Compound & Space group & System & Functional & Remark & Result \\
\hline
(210)-oriented Fe8Al surface & I4/mmm & - & DFT (r2SCAN) & - & surface energy per unit area 2.40 J m⁻² \\
InAl16Sb15O48 & R3 & - & hybrid DFT (HSE06) & - & bandgap calculated with spin–orbit coupling (SOC) 3.51 eV \\
ScFeGe & P-62m & - & r²SCAN, for its lowest face & - & specific surface energy 1.55 J m⁻²; work function 4.24 eV \\
ordered Sr0.125Ca0.875Sn2O5 & Fmm2 & - & hybrid DFT (HSE06) & - & volume 14.3 Å3/atom \\
Bi2SbTe2 & C2/m & - & r²SCAN+D4 & - & K_0 26 GPa \\
KCa(CO3)F & P-6m2 & - & r²SCAN+rVV10 & - & magnetization M 0.00 μ_B/atom \\
Sc4PtTe & P21/m & - & DFT (r2SCAN) & - & formation enthalpy -0.95 eV/atom \\
DyNbO4 & C2/c & (010) surface & the study of adsorption in HSE06+D4 (starting from r²SCAN's structures) & - & adsorption energy E_ads of OH calculated using HSE06 with the D4 dispersion correction 2.106 eV \\
Pd4Au3Zn & P4/mmm & - & DFT (r2SCAN) & - & theoretical energy gap 0.00 eV \\
YSb3Se6 & R3m & - & DFT (r2SCAN) & - & mass per unit volume 5.42 g/cm³; energy above the lowest-energy combination of other phases 44 meV/atom; atomisation energy per atom 3.41 eV/atom \\
YNi3Ge2 & P6/mmm & - & DFT (r2SCAN) & the magnetic order is undecided & magnetization M 0.13 μ_B/atom \\
(110)-oriented perovskite CaNbO3 surface & - & - & DFT (r2SCAN) & - & surface energy per unit area 1.37 J m⁻² \\
Cd3TeS2 & Cmc21 & - & a calculation of effective masses (r²SCAN on HSE06's structure, without spin-orbit coupling) & - & separation ΔE between the top valence band and the next lower band at the hole band edge 0.01 eV \\
(013)-oriented Pt3SnBi5 surface & P2/m & - & DFT (r2SCAN) & - & surface energy per unit area 0.66 J m⁻² \\
Ga2Al4O9 & P-3c1 & - & hybrid DFT (HSE06) & - & volume 8.8 Å3/atom \\
PbSb2O6-type SrSb2O6 & P-31m & - & G₀W₀@r²SCAN, before the exciton & - & theoretical G₀W₀ quasiparticle gap (excitonic effects neglected) 5.64 eV \\
MnFeGe & P3m1 & - & DFT (r2SCAN) & the magnetic order is undecided & magnetization M 1.98 μ_B/atom \\
UCl4F & I4/m & - & hybrid DFT (HSE06) & - & theoretical energy gap 3.62 eV \\
BaHgGeTe4 & Ama2 & - & HSEsol & - & magnetization M 0.00 μ_B/atom \\
ordered Sc2Te2.5Se0.5 & C2/m & - & r²SCAN+rVV10 & - & K_0 42 GPa \\
(111)-oriented L12 TiCo3 surface & - & - & DFT (r2SCAN) & - & DFT-r2SCAN adsorption energy of atomic hydrogen -0.897 eV \\
CuAlSiSe4 & I-4 & - & derived from a search for surface states (r²SCAN) & - & surface-to-bulk band gap ratio (semilocal DFT) 100 % \\
Mg4NiPb & Immm & (010) surface, no spin & DFT (r2SCAN) & - & surface energy per unit area 0.62 J m⁻² \\
Ag2CuPTe4 & I-4 & Cu vacancy & a hydrogen-like model (on r²SCAN+rVV10's band mass) & a hydrogen-like estimate & defect acceptor ionization energy E_A − E_V calculated with HSE06 0.02 eV; deepest defect level from the nearest band edge (HSE06) 0.02 eV \\
Bi2ZrO5 & Pnma & Sn_Bi defect & r²SCAN, against HSE06's band edges & - & donor level below the CBM 0.84 eV; acceptor level above the VBM 1.57 eV; deepest defect energy level (above the VBM or below the CBM, whichever is closer) 0.84 eV \\
PdAuIn2 & P-3m1 & - & r²SCAN+rVV10 & - & magnetization M 0.00 μ_B/atom \\
CuNi2O4 & P-1 & - & DFT (r2SCAN) & - & mass per unit volume 5.88 g/cm³; energy above the lowest-energy combination of other phases 74 meV/atom; atomisation energy per atom 4.44 eV/atom; electronic DOS g(E_F) 0.20 per eV per atom \\
Ca4Ta2O9 & P-3c1 & - & DD-r²SCANH with spin-orbit coupling & - & theoretical energy gap 7.55 eV \\
Tl2CdCl8 & C2/m & orbitals: Cd Cl Tl & r²SCAN+rVV10 & - & monolayer CBM Tl(p) fraction 0.00 % \\
AgCu8B8C31N32 & Cm & - & r²SCANh & - & mass per unit volume 1.99 g/cm³; energy above the lowest-energy combination of other phases 558 meV/atom \\
LuAsSe & Pnma & - & DFT (r2SCAN) & - & modulus of rigidity (G) 55 GPa; modulus of elasticity 135 GPa \\
Ti3NiZn2 & P4mm & - & DFT (r2SCAN) & - & volume 14.7 Å3/atom \\